| Crystal | Case | Method | Remark | Net Ni growth per cycle (100 °C) [atoms/nm²] | Net Ni growth per cycle (200 °C) [atoms/nm²] | Net Ni growth per cycle (300 °C) [atoms/nm²] | Net Ni growth per cycle (400 °C) [atoms/nm²] |
|---|---|---|---|---|---|---|---|
| thermal Ni(CH2CHCH2)Cp/(CH3)2NNH2 ALD of Ni on Ni(111) | doses: 10 Pa for 2 s then 100 Pa for 10 s, with 5 s purges | a mean-field microkinetic model on rev-vdW-DF2 (worse than guessing on published processes) | this model missed its lab check; the model has no sink for the precursor's carbon, so any that stays limits growth; no growth of Ni, with solid C favoured; that may be false, as this functional puts deposition too far uphill | 0.00 | 0.00 | 0.00 | 0.00 |